DFT results

AlInNa₂Se₄ (I4̄) | OFR2 | formation energy from the elements: -0.99 eV per atom
IrPd₅ (C2/m), at the lattice parameters of IrNi₅ | optB88-vdW | density of states N(E) averaged over approximately EF ± 0.2 eV: 1.157 states/eV per atom
AgPdY₂ (Fm3̄m) | r2SCAN | density of states N(E) averaged over approximately EF ± 0.2 eV: 0.674 states/eV per atom | average electron speed at the Fermi level: 5.708 10⁵ m/s | G_VRH: 29.07 GPa | Hill Young's modulus EH: 78.20 GPa | elastic stiffness coefficient c11: 122.4 GPa | elastic stiffness coefficient c12: 64.91 GPa
CoGe₂Ir₂PtSi₆ (Pm) | PBEsol | volume per atom: 15.2 Å³ per atom
In3GaAs2Sb2 (Amm2), +1% biaxial strain in the (010) plane | r2SCAN | volume per atom: 30.7 Å³ per atom
AgCoMo₂ (Pmm2) | RPA@r²SCAN (remark: doubtful: it includes the strain energy of another functional's geometry) | formation energy from the elements: 0.42 eV per atom
CuSe₂Sr (Cmcm) | AM05 | density of states N(E) averaged over approximately EF ± 0.2 eV: 0.142 states/eV per atom
CIn₂N₂O₂ (P6₃/mmc) | HSE06 | calculated smallest valence-to-conduction band gap at the same k-point: 3.418 eV